Computed values

Q: What does rev-vdW-DF2 give for the sublimation In2(C7H8NO)2(Me)4(s) → In2(C7H8NO)2(Me)4(g) (C7H8NO has SMILES CC([O-])c1ccccn1) (P2/c molecular solid, 2 f.u. in each primitive cell, hypothetical packing borrowed from the analogous gallium compound) (remark: this method missed its lab check on differences between like compounds; this functional's sublimation energies depend on the pseudopotentials)?
A: The sublimation energy at 0 K without ZPE is 159.2 kJ mol⁻¹, the estimated sublimation enthalpy ΔH$_{sub}$ at 298 K (static ΔE$_{sub}$ − 2RT) is 154.2 kJ mol⁻¹, the ΔE (crystal → unrelaxed gas-phase molecules) is 165.5 kJ mol⁻¹ and the energy of the gas-phase optimised molecule relative to the isolated molecule in its crystal conformation is -6.3 kJ mol⁻¹.

Task: estimate the r2SCAN-D4//rev-vdW-DF2 result for solid Co(C8H8)(C5H5) (C8H8 has SMILES C1=CC=CC=CC=C1) (molecular solid, P21/c, 4 f.u. per primitive cell) (remark: the same calculation in rev-vdW-DF2 missed its lab check on differences between like compounds).
Answer: sublimation energy at 0 K without ZPE 90.5 kJ mol⁻¹, estimated sublimation enthalpy ΔH$_{sub}$ at 298 K (static ΔE$_{sub}$ − 2RT) 85.6 kJ mol⁻¹ and change in D4 dispersion energy on sublimation (static, gas minus crystal) 57.7 kJ mol⁻¹

Q: What does PBE0-D4//rev-vdW-DF2 give for the sublimation Cu4(C6H15SSi)4(s) → Cu4(C6H15SSi)4(g) (C6H15SSi has SMILES CC(C)(C)[Si](C)(C)[S-]) (molecular crystal, space group P-1, 2 formula units per primitive cell) (remark: the same calculation in rev-vdW-DF2 missed its lab check on differences between like compounds)?
A: The sublimation energy at 0 K without ZPE is 190.1 kJ mol⁻¹, the estimated sublimation enthalpy ΔH$_{sub}$ at 298 K (static ΔE$_{sub}$ − 2RT) is 185.1 kJ mol⁻¹ and the change in D4 dispersion energy on sublimation (static, gas minus crystal) is 225.6 kJ mol⁻¹.

Task: estimate the r2SCAN-D4//rev-vdW-DF2 result for solid Cu2(C6H8)(hfac)2 (C6H8 has SMILES C=CC#CCC) (molecular crystal, space group Aea2, 4 formula units per primitive cell, an ordered model of a disordered crystal) (remark: the same calculation in rev-vdW-DF2 missed its lab check on differences between like compounds).
Answer: sublimation energy at 0 K without ZPE 140.9 kJ mol⁻¹, estimated sublimation enthalpy ΔH$_{sub}$ at 298 K (static ΔE$_{sub}$ − 2RT) 135.9 kJ mol⁻¹ and change in D4 dispersion energy on sublimation (static, gas minus crystal) 82.6 kJ mol⁻¹